Calculated properties

compound, space group, case, theory, remark, result
baddeleyite-type HfO2, -, "nitrogen–vacancy defect pair (N_O–Va_O), first O site 4-coordinate by Hf, mean 2.20 Å, second O site 3-coordinate by Hf, mean 2.08 Å, spin-only moments 1 μB (charge 0) and 0 μB (charge -1), charge -1 in a higher-lying local minimum", HISS, -, "mass-weighted displacement ΔQ between charge states 0 and -1 3.31 amu^½ Å; largest atom displacement on changing charge state, 0/-1 0.16 Å"
zinc-blende ZnSe, No. 216, "niobium on the zinc site (Nb_Zn), μ_i = μ_i(pure element) for every species", r²SCAN with HSE06 band edges, not checked against measurements, midgap formation energy 1.48 eV; lowest-formation-energy charge state at midgap 1 e
single interstitial In atom in a-Cu50Ta50, -, "seeded in the largest open-volume sites and relaxed, site-averaged", RPBE on r²SCAN geometries, not checked against measurements; a learned potential made the glass, solution energy relative to bulk In 1.00 eV; saddle-point solution energy of the lowest-barrier hop vs. bulk In 2.00 eV
corundum (Al2O3), -, "carbon–vacancy defect pair (C_Al–Va_Al), charge +3, spin 5/2, about C1 symmetry, nucleus: O with 4 Al at 1.87 to 1.98 Å, 9.23 Å from the atom with the most spin", HSE06, -, atomic p spin population ρ_p (PAW sphere) 0.127 electrons
amorphous Ru54Ta36C10, -, melt-quenched, LDA on PBEsol geometries, a learned potential made the glass, electronic DOS N(ε_F) per atom 0.75 states/(eV atom)
"thermal ALD recipe for Ir on Ir(211) (Ir(acac)3 dose, purge, O3 dose, purge)", -, "doses: 10 Pa for 2 s then 100 Pa for 10 s, with 5 s purges, acac: acetylacetonate", a mean-field microkinetic model on optB88-vdW//rev-vdW-DF2 (worse than guessing on published processes), "this model missed its lab check; every site acts as a step edge in the model; the model has no sink for the precursor's carbon, so any that stays limits growth; crowding rests on a rough rule; saturation is unsure, as dense layers rebuild the surface; no growth of Ir, with solid IrO2 favoured; that may be false, as this functional puts deposition too far uphill", net Ir deposition per ALD cycle at 100 °C 0.00 atoms/nm²; net Ir deposition per ALD cycle at 200 °C 0.081 atoms/nm²
IrO2, No. 136, "vacancy-mediated migration of potassium, on the Ir sublattice, in a pair with one Ir vacancy", PBEsol on r²SCAN geometries, the same calculation in r2SCAN missed its lab check; a structure wasn't relaxed in its final electronic state; an upper bound, E_a for diffusion at constant c_v 3.96 eV
amorphous In-Ga-Zn oxide (In:Ga:Zn = 1:4:1), -, "Ga atom (bonded to 4 O; 3.38 Å from the defect) at interstitial H (charge -1; as a hydroxyl; nearest metals Ga at 2.4 Å, In at 2.7 Å, Ga at 3.0 Å, Ga at 3.3 Å and Ga at 3.4 Å)", LAK on r²SCAN geometries, "such values missed their lab check; a learned potential made the glass; metals trap two of the electrons, and in HSE06 such forms are almost never as stable as charge +1; includes a lasting rearrangement of the glass", ⁷¹Ga QCC (C_Q) 31.3 MHz